Computed values

Within DFT (r2SCAN), Sc3Nb in I4/mmm, no. 139 is found to have an Im ε_inter at ħω = 3 eV of 11 and an Im ε_inter at ħω = 5 eV of 5.4.
Ta3NbPt in P21/m was studied in DFT (r2SCAN), where its Im ε_inter at ħω = 3 eV equals 17 and its Im ε_inter at ħω = 5 eV equals 15.